DFT results

Calculations on a surface Al atom (bonded to F and 3 O, and to N of the adsorbate; 1.5 Å below the adsorbate-free surface's top heavy atom) beside intact adsorbed SiH3(NiPr2) on am-Al2O3 with a surface F concentration of 7.2 at./nm² (coverage 0.90 per nm²) with HSE06 ΔSCF on r2SCAN+rVV10 geometries (remark: its lab check passed, but had no case like this; one small patch, and a learned potential made the glass; the surface is metastable, as it has a lower form; its calibration, in a metal, may not carry over; a bond of the surface opens) yield an Al 2p3/2 binding energy (referenced to the vacuum level of the adsorbate-free surface, calibrated to one measured line) of 81.92 eV.